Within r2SCANh, MgBe2Te3 [Cc] is found to have a magnetization M of 0.00 μ_B/atom.
SrPt6As2 [Pa-3] was studied in r²SCAN, where its crystal density equals 14.16 g/cm^3, its formation energy with respect to competing phases equals 51 meV/atom, its atomisation energy per atom equals 5.17 eV per atom and its density of states at the Fermi energy equals 0.33 per eV per atom.
Within perturbation theory (r2SCAN), CdGeO3 [C2/c] is found to have a clamped-ion permittivity ε∞ used for AMSET transport calculations of 3.7.
InAlO2 [Pna21] was studied in r2SCAN+rVV10, where its K0 equals 61 GPa.
ScAlO3 [R-3] was studied in HSE06, where its calculated Eg^dir equals 6.47 eV.
Ba4Sn9Bi3 [R3m] was studied in r2SCAN+rVV10, where its crystal density equals 7.22 g/cm^3, its formation energy with respect to competing phases equals 35 meV/atom, its atomisation energy per atom equals 3.52 eV per atom and its density of states at the Fermi energy equals 0.41 per eV per atom.
Within r²SCAN, Sm2Si2O7 [P21/c] (remark: 4f moments left out) is found to have a magnetization M of 0.00 μ_B/atom.
LaRuSi3 [I4mm] was studied in r²SCAN, where its r2SCAN Fermi-surface spread of the superconducting gap Δk, including any spin-orbit correction equals 45 %, its London magnetic penetration depth of the defect-free crystal (r2SCAN plus any SOC correction) equals 56 nm, its coherence length ξ of the defect-free superconductor from r2SCAN, with any correction for spin-orbit interaction equals 480 nm, its electron–phonon coupling constant times mean square phonon energy (r2SCAN, including any spin–orbit correction) equals 302 meV² and its Allen-Dynes logarithmic average frequency ωln (r2SCAN, any SOC correction included) equals 21.1 meV.
Within r2SCAN, from the optical spectrum, Rh7Ir2 [P-31m] is found to have an intraband plasma frequency of 8.20 eV.
Within r²SCAN, MgPd4 [I4/m] is found to have a crystal density of 9.87 g/cm^3, a formation energy with respect to competing phases of 1 meV/atom, an atomisation energy per atom of 4.01 eV per atom and a density of states at the Fermi energy of 0.99 per eV per atom.
CdZn7O8 [P3m1] was studied in HSE06, where its atomic volume equals 12.4 Å³ per atom.
Nb3Te2 [I4/mmm] was studied in r²SCAN, where its crystal density equals 7.60 g/cm^3, its formation energy with respect to competing phases equals 2 meV/atom, its atomisation energy per atom equals 5.18 eV per atom and its density of states at the Fermi energy equals 0.50 per eV per atom.
double perovskite Ca3TeO6 was studied in Boltzmann equation in r2SCAN, where its off-diagonal fraction κOD/κL at 300 K (BTE, r2SCAN) equals 15.97 %, its κL anisotropy (max/min) at 300 K from the r²SCAN phonon BTE equals 1.09, its lowest principal lattice thermal conductivity at 300 K from the phonon Boltzmann equation with r2SCAN force constants equals 3.17 W/m-K, its mean relative phonon linewidth at 300 K (r2SCAN) equals 2.9 % and its orientation-averaged phonon thermal conductivity at 300 K from r²SCAN Boltzmann transport calculations equals 3.35 W/m-K.
NaCu3S3 [R-3] was studied in Boltzmann equation in r2SCAN, where its mean ratio of phonon line width to phonon frequency at 300 K (DFT-BTE, r2SCAN) equals 9.07 %.
ZnAl2O4 spinel was studied in derived from AMSET without the carriers' screening of phonons (r2SCAN's bands fitted to HSE06's, with spin-orbit coupling), and from the phonons' Boltzmann equation (r2SCAN), where its maximum n-type thermoelectric figure of merit at 900 K (κL scaled from 300 K) equals 0.0207.
Pr3Mg2Ga9 [Immm] was studied in r²SCAN (remark: 4f moments left out), where its magnetization M equals 0.00 μ_B/atom.